DFT results

ZnCl2 adsorbed on bare Cu(111), coverage 1.14 per nm², intact
functional: rev-vdW-DF2
remark: at best metastable, as a reacted form is lower in r2SCAN+rVV10
shortest Zn_ads–Cu_surf bond distance: 2.46 Å